At the r2SCAN+rVV10 level, a free-standing HfO$_2$ slab (parent phase: tetragonal P42/nmc, orientation: (112), cation layers: 8) (indices based on a 3.6 × 3.6 × 5.2 Å unit cell, +1.5% in-plane biaxial strain, no adsorbates) (remark: not checked against measurements; it may have no barrier to the lower form; only metastable) shows a magnitude of the cation off-centring relative to the anions, parallel to the surface, at the centre of the film of 0.028 Å and a magnitude of the relative cation–anion displacement along the surface normal in the middle of the slab of 0.000 Å.
According to r2SCAN+rVV10, a free-standing (010) film of 8 cation layers cut from monoclinic (P21/c) Hf0.5Zr0.5O2 (Hf and Zr in alternate planes, bare) (remark: not checked against measurements) has a magnitude of the cation off-centring relative to the anions, parallel to the surface, at the centre of the film of 0.028 Å and a magnitude of the relative cation–anion displacement along the surface normal in the middle of the slab of 0.005 Å.
According to r2SCAN+rVV10, a free-standing (101) film of 6 cation layers cut from rutile (P42/mnm) TiO2 (2×1 cell, with 1 × (O replaced by 2 F) on each face per 50 Å² cell) (remark: not checked against measurements) has a magnitude of the cation off-centring relative to the anions, parallel to the surface, at the centre of the film of 0.022 Å and a magnitude of the relative cation–anion displacement along the surface normal in the middle of the slab of 0.000 Å.
According to r2SCAN+rVV10, a free-standing (-101) film of 8 cation layers cut from monoclinic (P21/c) ZrO2 (with 3 × (O replaced by NH) on each face per 35 Å² cell) (remark: not checked against measurements) has a magnitude of the cation off-centring relative to the anions, parallel to the surface, at the centre of the film of 0.054 Å and a magnitude of the relative cation–anion displacement along the surface normal in the middle of the slab of 0.000 Å.